Crystal & Space group & Theory & Result \\
\hline
Pd3Cu2In2 & C2/m, monoclinic & r2SCAN & mean interband ε2 from 800 to 2500 nm 15 \\
C5H9NO & P21/c & r2SCAN+rVV10 shifted to the HSE06 gap & refractive index at 589 nm (at 10° from c) 1.55; refractive index at 589 nm (along b) 1.64; refractive index at 589 nm (at 11° from a) 1.73 \\